rev-vdW-DF2 predicts that YScAg₄(1 0 0) surface (space group No. 65) (thickness t = 5.1 Å) (remark: doubtful: it includes the strain energy of another functional's geometry) has a surface energy of 1.16 J/m².
r²SCAN gives Co₅Pd₃(112̄0) surface (space group No. 160) (thickness t = 5.2 Å) a surface energy of 1.88 J/m².
r2SCAN+D4 predicts that KBiSeTe(112̄0) surface (space group No. 160) (thickness t = 8.7 Å) has a surface energy of 0.36 J/m².
PBEsol predicts that the (110) surface of Sr2P (space group Fd-3m) (11.0 Å film) has a surface energy of 0.67 J/m².
MS0 predicts that IrPt₂(101̄0) surface (space group No. 164) (thickness t = 21.5 Å) (remark: doubtful: it includes the strain energy of another functional's geometry) has a surface energy of 2.29 J/m².
HISS predicts that Rb₂NaLaF₆(1 0 0) surface (space group No. 87) (thickness t = 6.3 Å) (remark: doubtful: it includes the strain energy of another functional's geometry) has a surface energy of 0.28 J/m².
HSE06 gives yttrium hypocarbide(112̄0) surface (space group No. 164) (thickness t = 3.5 Å) (remark: doubtful: it includes the strain energy of another functional's geometry) a surface energy of 1.00 J/m².
PET-OMat-S (machine-learned potential) gives WC-type ZrSe(112̄0) surface (space group No. 187) (thickness t = 21.2 Å) a surface energy of 1.14 J/m².
TM gives Y₄Ge₂N(0 0 1) surface (space group No. 139) (thickness t = 22.6 Å) (remark: doubtful: it includes the strain energy of another functional's geometry) a surface energy of 0.97 J/m².
PBEsol predicts that caesium tribromide(0 1 0) surface (space group No. 62) (thickness t = 16.4 Å) has a surface energy of 0.07 J/m².
PET-OMat-S (machine-learned potential) predicts that α-thorium chloride(1 0 0) surface (thickness t = 12.9 Å) has a surface energy of 0.07 J/m².
PBEsol gives LiZrRhPb(1 1 0) surface (space group No. 216) (thickness t = 9.2 Å) a surface energy of 1.59 J/m².
MEAM (force field) gives the (10-11) surface of V7Co6 (space group R-3m) (8.0 Å film) a surface energy of 2.49 J/m².
PBEsol gives WTi₃C₄(1 0 0) surface (space group No. 139) (thickness t = 4.3 Å) a surface energy of 1.94 J/m².
r²SCAN gives Pd₃Au₂In₂Sn(112̄0) surface (space group No. 160) (thickness t = 4.4 Å) (remark: doubtful: it includes the strain energy of another functional's geometry) a surface energy of 0.85 J/m².
r2SCAN+rVV10 predicts that YHfNi(1 0 0) surface (space group No. 129) (thickness t = 13.3 Å) (remark: doubtful: it includes the strain energy of another functional's geometry) has a surface energy of 1.85 J/m².
HSEsol predicts that the (111) surface of USi3 (space group Pm-3m) (11.5 Å film) (remark: doubtful: it includes the strain energy of another functional's geometry) has a surface energy of 1.72 J/m².
PET-OMAD-S (machine-learned potential) gives Nb₂VAu₂(0 0 1) surface (space group No. 139) (thickness t = 22.8 Å) a surface energy of 1.46 J/m².
r²SCAN gives the (010) surface of MgLa2IrO6 (space group P21/c) (5.6 Å film) a surface energy of 1.48 J/m².
PBEsol gives Ba₃CuIn(1 1 0) surface (space group No. 12) (thickness t = 8.4 Å) a surface energy of 0.38 J/m².
HSE06 predicts that ordered In₀.₅Al₀.₅As(112̄0) surface (space group No. 156) (thickness t = 16.6 Å) has a surface energy of 0.53 J/m².
PBEsol gives CoPdNi₂(1 1 0) surface (space group No. 123) (thickness t = 5.4 Å) a surface energy of 2.37 J/m².
BEEF-vdW predicts that Zr₂AuAg(1 1 0) surface (space group No. 99) (thickness t = 4.9 Å) (remark: doubtful: it includes the strain energy of another functional's geometry) has a surface energy of 1.43 J/m².
r²SCAN gives Bi₂Sb₂Te₃(112̄0) surface (space group No. 166) (thickness t = 10.9 Å) a surface energy of 0.41 J/m².
PBEsol gives TiPt₂Zn₂(0 0 1) surface (space group No. 12) (thickness t = 8.8 Å) a surface energy of 1.57 J/m².
HISS gives Mg₃Ga(1 1 1) surface (space group No. 221) (thickness t = 12.4 Å) (remark: doubtful: it includes the strain energy of another functional's geometry) a surface energy of 0.57 J/m².
LDA gives YSc₂N(112̄0) surface (space group No. 166) (thickness t = 6.5 Å) (remark: doubtful: it includes the strain energy of another functional's geometry) a surface energy of 1.64 J/m².
r²SCAN predicts that InMnF₃(1 0 0) surface (space group No. 40) (thickness t = 4.1 Å) (remark: not the ground state) has a surface energy of 0.25 J/m².
r²SCAN predicts that the (10-10) surface of CaNi2Ga (space group P63/mmc) (7.1 Å film) has a surface energy of 1.67 J/m².
HSE06 gives Ca₂Pt₂Cd(0 1 0) surface (space group No. 71) (thickness t = 11.6 Å) (remark: doubtful: it includes the strain energy of another functional's geometry) a surface energy of 1.00 J/m².
HISS gives YScAu₂Ga₂(112̄0) surface (space group No. 164) (thickness t = 8.8 Å) (remark: doubtful: it includes the strain energy of another functional's geometry) a surface energy of 1.62 J/m².
PET-OMat-S (machine-learned potential) predicts that Ti₄MoCo₃(1 1 0) surface (space group No. 123) (thickness t = 6.4 Å) has a surface energy of 1.95 J/m².